Computed values

crystal & symmetry & system & theory & remark & electron effective mass [m0] & experiment \\
\hline
Ge2SiN4 & No. 9 & +1.2% shear strain between [100] and [010] & DFT (PBE) & - & 0.29 & - \\
ordered Ta0.5Nb0.5N & No. 5 & -3.6% uniaxial strain along [100], other dimensions held & DFT-LDA & doubtful: the gap is so narrow that the bands may be inverted & 0.46 & - \\
CdMnO3 & No. 140 & - & DFT (PBE) & doubtful & 0.45 & - \\
Y2AlInN4 & No. 160 & - & DFT (PBEsol) & - & 0.36 & - \\
CsScCl4 & No. 137 & - & DFT (PBE) & doubtful & 3.74 & - \\
Mg3Hg3Se5S & No. 8 & +1.5% biaxial strain in the (001) plane & GLLB-SC & - & 0.08 & - \\
Ba2TiSnO6 & No. 123 & - & r2SCAN meta-GGA & doubtful & 0.73 & - \\
SnZr2GeO8 & No. 115 & - & DFT (PBEsol) & - & 0.29 & - \\
lanthanum scandate & No. 156 & at 8 GPa & revPBE & - & 1.04 & - \\
LaLuAl2O6 & No. 121 & +3.6% uniaxial strain along [001], other dimensions held & DFT (PBE) & - & 0.77 & - \\
10H-SiC & P3m1 & +1% uniaxial strain along [1-100] & r2SCAN meta-GGA & - & 0.47 & unstrained SiC (6H, P63mc): electron mass 0.69 m_e \\
β-GaAlO3 & C2/m & +1.5% uniaxial strain along [010] & DFT (PBE) & - & 0.30 & - \\